Simulation summary

Crystal  Symmetry  Case  Method  Remark  Smallest Ge-Ge bond distance in the core region [Å]  Maximum Ge–Ge bond length at the dislocation core [Å]
Ge  Fd-3m, no. 227  90° Shockley partial dislocation, Burgers vector 1/6⟨112⟩, line along ⟨110⟩, glide plane (111), core structure: glide set, with the double-period reconstruction, dipole array with cores 20 Å apart  DFT (r2SCAN)  not checked against measurements  2.40  2.58